compound	space group	method	⟨d_NN⟩ (Nb site, 11-fold coordination) [angstrom]
monoclinic HfNbAs4	Cm, No. 8	PBEsol	2.851